First-principles data

At the DFT (PBEsol) level, orthorhombic Co$_{5}$CuMo$_{2}$ (Amm2) shows a reflectance at 589 nm of 67.13 %, a refractive index at 589 nm of 4.205, an extinction coefficient at 589 nm of 4.906, a refractive index at 193 nm of 1.061 and an extinction coefficient at 193 nm of 1.995.
According to MS2, tetragonal InLa$_{2}$Pt$_{4}$Sn$_{3}$ (P$\bar{4}$m2) has a reflectance at 589 nm of 47.58 %, a refractive index at 589 nm of 2.559, an extinction coefficient at 589 nm of 2.619, a refractive index at 193 nm of 1.510 and an extinction coefficient at 193 nm of 1.972.
At the r2SCAN meta-GGA level, orthorhombic Co$_{5}$IrMo$_{2}$ (Amm2) shows a reflectance at 589 nm of 67.81 % and a refractive index at 193 nm of 0.957.
At the DFT-LDA level, In3Lu4Ga (P4/mmm) shows a reflectance at 589 nm of 57.48 %, a refractive index at 589 nm of 3.056, an extinction coefficient at 589 nm of 3.507, a refractive index at 193 nm of 0.883 and an extinction coefficient at 193 nm of 2.303.
At the r2SCAN meta-GGA level, the vanadium gallium carbide V₃GaC (Cmcm, no. 63) (at 3 GPa) shows a reflectance at 589 nm of 52.41 %, a refractive index at 589 nm of 3.406, an extinction coefficient at 589 nm of 3.036, a refractive index at 193 nm of 1.937 and an extinction coefficient at 193 nm of 2.353.
According to r2SCAN meta-GGA, tetragonal CrPbRh$_{2}$ (I4/mmm) (+1% biaxial strain parallel to (001)) has a reflectance at 589 nm of 61.76 %, a refractive index at 589 nm of 3.806, an extinction coefficient at 589 nm of 4.088, a refractive index at 193 nm of 1.526 and an extinction coefficient at 193 nm of 1.959.
According to r2SCAN meta-GGA, orthorhombic CoSiTi (Pnma) (+2% strain along [100], no Poisson relaxation) has a reflectance at 589 nm of 55.43 %, a refractive index at 589 nm of 3.699, an extinction coefficient at 589 nm of 3.335, a refractive index at 193 nm of 1.703 and an extinction coefficient at 193 nm of 1.864.
According to AM05, cubic PbPd$_{3}$ (Pm$\bar{3}$m) has a reflectance at 589 nm of 70.28 %, a refractive index at 589 nm of 3.083, an extinction coefficient at 589 nm of 4.983, a refractive index at 193 nm of 1.174 and an extinction coefficient at 193 nm of 1.817.
At the DFT (PBEsol) level, triclinic As$_{2}$In$_{7}$N$_{3}$Sb$_{2}$ (P1) shows a reflectance at 589 nm of 38.21 %, a refractive index at 589 nm of 3.527, an extinction coefficient at 589 nm of 1.529, a refractive index at 193 nm of 1.352 and an extinction coefficient at 193 nm of 2.132.
According to r2SCAN+D3(BJ), hexagonal AlAsN$_{5}$P$_{5}$ (P$\bar{6}$m2) has a reflectance at 589 nm of 49.20 %, a refractive index at 589 nm of 2.875, an extinction coefficient at 589 nm of 2.761, a refractive index at 193 nm of 1.518 and an extinction coefficient at 193 nm of 1.891.
According to WC, beta′-RuTa (ε_[001] = +0.75%, uniaxial) has a reflectance at 589 nm of 53.12 %, a refractive index at 589 nm of 4.383, an extinction coefficient at 589 nm of 2.901, a refractive index at 193 nm of 1.208 and an extinction coefficient at 193 nm of 3.140.
At the rMS-RPBEl level, tetragonal HgPb$_{3}$Te$_{4}$ (P4/mmm) (6 GPa) shows a reflectance at 589 nm of 67.58 %, an extinction coefficient at 589 nm of 4.941, a refractive index at 193 nm of 1.421 and an extinction coefficient at 193 nm of 1.684.
At the r2SCAN meta-GGA level, tetragonal N$_{5}$Ti$_{4}$ (I4/m) (+1.8% shear, axes [110] and [001]) shows a reflectance at 589 nm of 39.94 %, a refractive index at 589 nm of 3.604, an extinction coefficient at 589 nm of 1.674, a refractive index at 193 nm of 2.176 and an extinction coefficient at 193 nm of 1.973.
At the DFT-LDA level, orthorhombic CMo$_{2}$ (Pnma) shows a reflectance at 589 nm of 56.45 %, a refractive index at 589 nm of 3.813, an extinction coefficient at 589 nm of 3.443, a refractive index at 193 nm of 1.860 and an extinction coefficient at 193 nm of 2.509.
At the DFT (PBEsol) level, rhombohedral C$_{3}$SiZr$_{8}$ (R$\bar{3}$m) shows a reflectance at 589 nm of 42.98 %, a refractive index at 589 nm of 2.547, an extinction coefficient at 589 nm of 2.299, a refractive index at 193 nm of 1.747 and an extinction coefficient at 193 nm of 1.999.
According to r2SCAN meta-GGA, hexagonal B$_{2}$CaLaNi$_{6}$Pt$_{2}$ (P6/mmm) (+2% biaxial strain parallel to (0001)) has a reflectance at 589 nm of 54.53 %, a refractive index at 589 nm of 3.417, an extinction coefficient at 589 nm of 3.248, a refractive index at 193 nm of 1.386 and an extinction coefficient at 193 nm of 1.786.
At the r2SCAN+rVV10 level, monoclinic ordered In$_{2}$SSe$_{1.5}$Te$_{0.5}$ (Pm) (4.5 GPa) shows a reflectance at 589 nm of 31.98 %, a refractive index at 589 nm of 3.528, an extinction coefficient at 589 nm of 0.495, a refractive index at 193 nm of 1.909 and an extinction coefficient at 193 nm of 2.183.
According to r2SCAN meta-GGA, monoclinic C$_{2}$FeSc$_{2}$ (C2/m) has a reflectance at 589 nm of 41.77 %, a refractive index at 589 nm of 2.713, an extinction coefficient at 589 nm of 2.202, a refractive index at 193 nm of 1.637 and an extinction coefficient at 193 nm of 1.695.
At the DFT (PBEsol) level, monoclinic Ca$_{3}$MgN$_{2}$Sb$_{2}$Zn$_{2}$ (Pm) shows a reflectance at 589 nm of 40.45 %, a refractive index at 589 nm of 4.285, an extinction coefficient at 589 nm of 0.924, a refractive index at 193 nm of 1.215 and an extinction coefficient at 193 nm of 1.954.
According to DFT (PBEsol), rhombohedral Al$_{3}$As$_{7}$B$_{2}$In$_{2}$ (R3m) (-3% biaxial strain parallel to (0001)) has a reflectance at 589 nm of 36.66 %, a refractive index at 589 nm of 3.971, an extinction coefficient at 589 nm of 0.606, a refractive index at 193 nm of 1.231 and an extinction coefficient at 193 nm of 2.664.
At the DFT (PBEsol) level, tetragonal B$_{3}$Ga$_{2}$N$_{3}$P$_{2}$ (I$\bar{4}$m2) (remark: doubtful: it relaxed to a cell whose proportions differ from the given one's by over 8%) shows a reflectance at 589 nm of 31.10 %, a refractive index at 589 nm of 2.798, an extinction coefficient at 589 nm of 1.348, a refractive index at 193 nm of 2.067 and an extinction coefficient at 193 nm of 2.062.
According to N12, orthorhombic Al$_{2}$NiSc (Cmcm) (ε_[100] = +3.6%, uniaxial) has a reflectance at 589 nm of 54.81 %, a refractive index at 589 nm of 2.925, an extinction coefficient at 589 nm of 3.239, a refractive index at 193 nm of 1.033 and an extinction coefficient at 193 nm of 2.425.
At the r2SCAN meta-GGA level, AuPd2SnBi (P3m1) shows a reflectance at 589 nm of 68.94 %, a refractive index at 589 nm of 2.392, an extinction coefficient at 589 nm of 4.394, a refractive index at 193 nm of 0.880 and an extinction coefficient at 193 nm of 1.556.
At the rev-vdW-DF2 level, cubic BrH (Fm$\bar{3}$m) (1.5 GPa) shows a reflectance at 589 nm of 48.49 %, a refractive index at 589 nm of 4.277, an extinction coefficient at 589 nm of 2.316, a refractive index at 193 nm of 1.034 and an extinction coefficient at 193 nm of 0.072.